Q: What does DFT (r2SCAN) give for Ti₄TaIr (C2/m)?
A: The Ta-site field-gradient asymmetry parameter is 0.38, the Vzz at the Ir nucleus is 6.78 ×10²¹ V/m² and the Ir-site field-gradient asymmetry parameter is 0.58.

Task: estimate the r2SCAN+rVV10 result for ordered Cs₁.₅Rb₀.₅AuSb (Pm).
Answer: Rb-site field-gradient asymmetry parameter 0.11, Vzz at the Au nucleus -51.5 ×10²¹ V/m² and Au-site field-gradient asymmetry parameter 0.15